Calculated properties

Compound; Case; Method; Remark; Result
Ti_2 cluster on TiN(111) with O at 100% of the next-layer N sites; minimum-energy configuration found, non-reacted with the surface; RPBE; "the same calculation in r2SCAN+rVV10 missed its lab check; an idealized termination"; "cluster binding energy per atom vs. separated adatoms on the surface (positive = bound) -0.54 eV; reaction energy for cluster(N) → cluster(N−1) + isolated adatom, all adsorbed -1.09 eV; formation energy per atom with respect to bulk metal 0.22 eV; cluster binding energy per atom with respect to atoms in vacuum (> 0 if bound) 4.59 eV"
a 2-atom Au cluster on Si(100)-(2×1), with one H on each dimer atom; lowest form found, including any reaction with the surface; GGA-PBEsol; "the same calculation in r2SCAN+rVV10 missed its lab check; it reacts with the surface, and a lower structure may well be missing"; "cluster binding energy per atom vs. separated adatoms on the surface (positive = bound) 0.59 eV; formation energy per atom with respect to bulk metal 0.84 eV; cluster binding energy per atom with respect to atoms in vacuum (> 0 if bound) 2.89 eV"